According to r²SCAN, orthorhombic IrY2Si [Amm2, #38] has a hyperbolic bandwidth of 0.00 eV and an average interband contribution to Im(ε) in the 800–2500 nm range of 37.
According to HSE, cubic GaIrRhSc [F-43m, #216] has a calculated E_gap with SO coupling of 0.00 eV.
At the r²SCAN level, triclinic sodium calcium pyrophosphate (Na2CaP2O7) [P-1, #2] shows a ratio of bulk to shear moduli (K/G) of 1.80, a longitudinal wave velocity of 5.63 km s⁻¹, a sound velocity vT (shear mode) of 3.18 km s⁻¹, an average sound speed v_avg of 3.54 km s⁻¹, a T_Debye of 447 K and a minimum lattice contribution to the thermal conductivity of 1.2 W m⁻¹ K⁻¹.
At the r²SCAN level, hexagonal CoZr2P2 [P6_3/mmc, #194] shows a Zr 4d orbital occupancy per atom of 3.2, a centre of gravity of the occupied Zr 4d states with respect to the Fermi energy of -3.12 eV, a Co 3d orbital occupancy per atom of 7.9, a centre of gravity of the occupied Co 3d states with respect to the Fermi energy of -2.15 eV, a P 3p orbital occupancy per atom of 3.8 and a centre of gravity of the occupied P 3p states with respect to the Fermi energy of -4.38 eV.